Calculated properties

## Zn4S3Se [Amm2]
PBE+D3 results
remark: doubtful: it includes the strain energy of another functional's geometry
energy of formation: -0.83 eV per atom

## Al<sub>8</sub>Se<sub>7</sub>S [Cm, No. 8]
PBE+D3(BJ) results
lattice constant a: 33.06 Å
lattice constant b: 3.711 Å
lattice constant c: 6.417 Å

## NaLiNb<sub>2</sub>O<sub>6</sub> [R3, No. 146]
RPBE results
calculated widest gap near the Fermi level: 3.163 eV
calculated gap between filled and empty levels: 3.163 eV

## WSSe, Cr substituting for W in a sheet, 25% Cr
PBE results
remark: doubtful
electron affinity: 3.74 eV

## TaNb<sub>2</sub>VO<sub>10</sub> [Pm, No. 6]
LDA results
remark: doubtful
lattice constant c: 12.60 Å

## WGeSi, (110)-oriented film, t ≈ 9 Å, outermost Ge atoms replaced with Sn
PBEsol results
work function: 4.49 eV

## In<sub>2</sub>Ga<sub>4</sub>Se<sub>3</sub>S<sub>3</sub> [Cm, No. 8], two-dimensional (2D) nanosheet, 1L
LDA results
remark: doubtful
electron affinity: 4.48 eV

## Sb<sub>6</sub>SeTe<sub>8</sub> [Cm, No. 8], arsenic substituting for tellurium (site 5 of 5), 4.17% As substitution
r²SCAN+D4 results
calculated widest gap near the Fermi level: 0.323 eV
calculated gap between filled and empty levels: 0.000 eV

## PbSbAsO<sub>6</sub> [P312, No. 149], (11-20) face, 10.4 Å thick
PBE results
calculated smallest direct gap: 2.451 eV

## LiInSe2 [Pna21], neutral Li-on-In antisite, 32-atom cell, from the pure elements
PET-OMat-S+D3(BJ) (machine-learned potential) results
defect formation energy: 1.87 eV

## Ga<sub>2</sub>TeSe [R3m, No. 160], two-dimensional (2D) nanosheet, 4-layer stack
r²SCAN+D3(BJ)-ATM results
cleavage energy: 0.23 J/m²

## AgInSe<sub>2</sub> [P4/nmm, No. 129], (100) face, 7.9 Å thick
PBEsol results
surface energy: 0.43 J/m²